Calculated properties

Na3BO3 (space group P21/c); r2SCAN+SOC; SOC-induced valence-band spin splitting: 0.00 meV; spin-splitting coefficient αVB: 0.00 eV Å; SOC-induced conduction-band spin splitting: 0.00 meV; conduction band spin splitting parameter αc: 0.00 eV Å
C15H15NO6S (space group P-1, No. 2); r2SCAN+SOC; SOC-induced valence-band spin splitting: 0.00 meV; spin-splitting coefficient αVB: 0.00 eV Å; SOC-induced conduction-band spin splitting: 0.00 meV; conduction band spin splitting parameter αc: 0.00 eV Å
Na5AgO4 (space group C2/m); r2SCAN+SOC; SOC-induced valence-band spin splitting: 0.00 meV; spin-splitting coefficient αVB: 0.00 eV Å; SOC-induced conduction-band spin splitting: 0.00 meV; conduction band spin splitting parameter αc: 0.00 eV Å
PtNa2F6 (space group P321, No. 150); r2SCAN+SOC; SOC-induced valence-band spin splitting: 13 meV; SOC-induced conduction-band spin splitting: 0.00 meV
CH6N2O3 (space group Pbcn, No. 60); r2SCAN+SOC; SOC-induced valence-band spin splitting: 0.00 meV; spin-splitting coefficient αVB: 0.00 eV Å; SOC-induced conduction-band spin splitting: 0.00 meV; conduction band spin splitting parameter αc: 0.00 eV Å
C6H7BrClN (space group P-1); r2SCAN+SOC; SOC-induced valence-band spin splitting: 0.00 meV; spin-splitting coefficient αVB: 0.00 eV Å; SOC-induced conduction-band spin splitting: 0.00 meV; conduction band spin splitting parameter αc: 0.00 eV Å
VAlSrO5 (space group C2/c, No. 15); r2SCAN+SOC; SOC-induced valence-band spin splitting: 0.00 meV; spin-splitting coefficient αVB: 0.00 eV Å; SOC-induced conduction-band spin splitting: 0.00 meV; conduction band spin splitting parameter αc: 0.00 eV Å
TlNi2S3 (space group R-3m); r2SCAN+SOC; SOC-induced valence-band spin splitting: 0.00 meV; spin-splitting coefficient αVB: 0.00 eV Å; SOC-induced conduction-band spin splitting: 0.00 meV; conduction band spin splitting parameter αc: 0.00 eV Å
Ba2Ca2BiSbS (space group I4mm); r2SCAN+SOC; SOC-induced valence-band spin splitting: 0.00 meV; SOC-induced conduction-band spin splitting: 0.00 meV
RaNa2P2 (space group I4/mmm, No. 139); r2SCAN+SOC; SOC-induced valence-band spin splitting: 0.00 meV; spin-splitting coefficient αVB: 0.00 eV Å; SOC-induced conduction-band spin splitting: 0.00 meV; conduction band spin splitting parameter αc: 0.00 eV Å
NbFrOBr4 (space group C2, No. 5); r2SCAN+SOC; SOC-induced valence-band spin splitting: 37 meV; spin-splitting coefficient αVB: 0.42 eV Å; SOC-induced conduction-band spin splitting: 16 meV
K5Fr2O2Br3 (space group I4/mmm, No. 139); r2SCAN+SOC; SOC-induced valence-band spin splitting: 0.00 meV; spin-splitting coefficient αVB: 0.00 eV Å; SOC-induced conduction-band spin splitting: 0.00 meV; conduction band spin splitting parameter αc: 0.00 eV Å
Fr2NbOCl5 (space group I4mm); r2SCAN+SOC; SOC-induced valence-band spin splitting: 0.00 meV; SOC-induced conduction-band spin splitting: 0.00 meV
Ba3CaGe2O6 (space group P-3m1); r2SCAN+SOC; SOC-induced valence-band spin splitting: 0.00 meV; spin-splitting coefficient αVB: 0.00 eV Å; SOC-induced conduction-band spin splitting: 0.00 meV; conduction band spin splitting parameter αc: 0.00 eV Å
NH4VO3 (space group Pbcm, No. 57); r2SCAN+SOC; SOC-induced valence-band spin splitting: 0.00 meV; spin-splitting coefficient αVB: 0.00 eV Å; SOC-induced conduction-band spin splitting: 0.00 meV; conduction band spin splitting parameter αc: 0.00 eV Å
Zr7MnCs3Cl20 (space group R-3c, No. 167); r2SCAN+SOC; SOC-induced valence-band spin splitting: 0.00 meV; spin-splitting coefficient αVB: 0.00 eV Å; SOC-induced conduction-band spin splitting: 0.00 meV; conduction band spin splitting parameter αc: 0.00 eV Å
W4Sr7O19 (space group C2/m, No. 12); r2SCAN+SOC; SOC-induced valence-band spin splitting: 0.00 meV; spin-splitting coefficient αVB: 0.00 eV Å; SOC-induced conduction-band spin splitting: 0.00 meV; conduction band spin splitting parameter αc: 0.00 eV Å
Bi2Ag2S3Cl2 (space group P-1, No. 2); r2SCAN+SOC; SOC-induced valence-band spin splitting: 0.00 meV; spin-splitting coefficient αVB: 0.00 eV Å; SOC-induced conduction-band spin splitting: 0.00 meV; conduction band spin splitting parameter αc: 0.00 eV Å
Ca2Ga2Se2S3 (space group P-3m1); r2SCAN+SOC; SOC-induced valence-band spin splitting: 0.00 meV; spin-splitting coefficient αVB: 0.00 eV Å; SOC-induced conduction-band spin splitting: 0.00 meV; conduction band spin splitting parameter αc: 0.00 eV Å
alpha-CdCs2I4; r2SCAN+SOC; SOC-induced valence-band spin splitting: 0.00 meV; spin-splitting coefficient αVB: 0.00 eV Å; SOC-induced conduction-band spin splitting: 0.00 meV; conduction band spin splitting parameter αc: 0.00 eV Å
TiCdNa2F8 (space group Cmmm, No. 65); r2SCAN+SOC; SOC-induced valence-band spin splitting: 0.00 meV; spin-splitting coefficient αVB: 0.00 eV Å; SOC-induced conduction-band spin splitting: 0.00 meV; conduction band spin splitting parameter αc: 0.00 eV Å
BiSAt (space group P21/m, No. 11); r2SCAN+SOC; SOC-induced valence-band spin splitting: 0.00 meV; spin-splitting coefficient αVB: 0.00 eV Å; SOC-induced conduction-band spin splitting: 0.00 meV; conduction band spin splitting parameter αc: 0.00 eV Å
ScSbSe3 (space group P21/m, No. 11); r2SCAN+SOC; SOC-induced valence-band spin splitting: 0.00 meV; spin-splitting coefficient αVB: 0.00 eV Å; SOC-induced conduction-band spin splitting: 0.00 meV; conduction band spin splitting parameter αc: 0.00 eV Å
GaMgTlF6 (space group Imma, No. 74); r2SCAN+SOC; SOC-induced valence-band spin splitting: 0.00 meV; spin-splitting coefficient αVB: 0.00 eV Å; SOC-induced conduction-band spin splitting: 0.00 meV; conduction band spin splitting parameter αc: 0.00 eV Å
SrPb2O2Te (space group P21/m); r2SCAN+SOC; SOC-induced valence-band spin splitting: 0.00 meV; spin-splitting coefficient αVB: 0.00 eV Å; SOC-induced conduction-band spin splitting: 0.00 meV; conduction band spin splitting parameter αc: 0.00 eV Å
Sr2LiNaH6 (space group Fm-3m, No. 225); r2SCAN+SOC; SOC-induced valence-band spin splitting: 0.00 meV; spin-splitting coefficient αVB: 0.00 eV Å; SOC-induced conduction-band spin splitting: 0.00 meV; conduction band spin splitting parameter αc: 0.00 eV Å
Ac2PbCaO6 (space group P21/c, No. 14); r2SCAN+SOC; SOC-induced valence-band spin splitting: 0.00 meV; spin-splitting coefficient αVB: 0.00 eV Å; SOC-induced conduction-band spin splitting: 0.00 meV; conduction band spin splitting parameter αc: 0.00 eV Å
NbTlLi6O6 (space group R-3m, No. 166); r2SCAN+SOC; SOC-induced valence-band spin splitting: 0.00 meV; spin-splitting coefficient αVB: 0.00 eV Å; SOC-induced conduction-band spin splitting: 0.00 meV; conduction band spin splitting parameter αc: 0.00 eV Å
SrAt2·2H2O (space group C2/c, No. 15); r2SCAN+SOC; SOC-induced valence-band spin splitting: 0.00 meV; spin-splitting coefficient αVB: 0.00 eV Å; SOC-induced conduction-band spin splitting: 0.00 meV; conduction band spin splitting parameter αc: 0.00 eV Å
SnBiLaO6 (space group P-31c, No. 163); r2SCAN+SOC; SOC-induced valence-band spin splitting: 0.00 meV; spin-splitting coefficient αVB: 0.00 eV Å; SOC-induced conduction-band spin splitting: 0.00 meV; conduction band spin splitting parameter αc: 0.00 eV Å
Cu2LiCsCl4 (space group I222, No. 23); r2SCAN+SOC; SOC-induced valence-band spin splitting: 0.00 meV; SOC-induced conduction-band spin splitting: 0.00 meV
C4H7NO4 (space group P21, No. 4); r2SCAN+SOC; SOC-induced valence-band spin splitting: 0.00 meV; SOC-induced conduction-band spin splitting: 0.00 meV